DFT results

Formula, Space group, System, Method, Result
HfTiN, Cmmm, -, DFT (PBEsol), lattice constant a 6.957 Å; lattice constant b 7.470 Å; lattice constant c 3.120 Å
Si, R-3m, "P at a substitutional site (PSi), 6.25% P-doped, under -2% (111) epitaxial strain", DFT (PBEsol), lattice constant a 3.766 Å; lattice constant c 9.483 Å; mean distance from the doped site to its 4 nearest neighbours 2.341 Å; change in volume per atom -0.235 %